{"compound": "wurtzite aluminium nitride", "space_group": "P63mc, #186", "system": "complex formed by a germanium-for-aluminum substitution and a vacant nitrogen site, charge +1, spin 1/2, about Cs symmetry, nucleus: Al with 3 N at 1.86 to 1.87 Å, 3.14 Å from the atom with the most spin", "method": "hybrid DFT (HSE06)", "remark": "the isotropic part lacks core polarization", "isotropic hyperfine parameter a for ²⁷Al [MHz]": 69.4, "axial part b of the aluminum-27 hyperfine interaction (A∥ = A_iso + 2b) [MHz]": 8.69}